DFT results

6H-SiC (0001̄)/PtSi interface by r2SCAN meta-GGA → interface energy E_int 1.29 J m⁻²
CuGa2 on AlGaSb2(001) by r2SCAN meta-GGA → interface energy E_int 0.85 J m⁻²